Computed values

formula, symmetry, theory, bulk modulus B0 [GPa]
monoclinic Al5 Cu1 Ni1, #8, SevenNet-l3i5 (machine-learned potential), 104
cubic ordered HgSe0.25S0.75, #215, PBEsol+D3(BJ), 63